First-principles data

Crystal	Symmetry	Case	Theory	Remark	Mode-averaged phonon scattering rate at 1.5 THz due solely to defect-induced mass disorder [ns⁻¹]	Mode-averaged phonon scattering rate at 2 THz due solely to defect-induced mass disorder [ns⁻¹]	Mode-averaged phonon scattering rate at 3 THz due solely to defect-induced mass disorder [ns⁻¹]	Mode-averaged phonon scattering rate at 4 THz due solely to defect-induced mass disorder [ns⁻¹]
wurtzite ZnO	P63mc	Cr on Zn's site, charge +2, 2 unpaired electrons, no free-carrier scattering, 1e20 defects/cm³	r2SCAN + T-matrix and Boltzmann transport	this method missed its lab check on dopants that give free carriers; leaves out scattering by the defect's spin or reorientation	0.039	0.14	1.8	3.7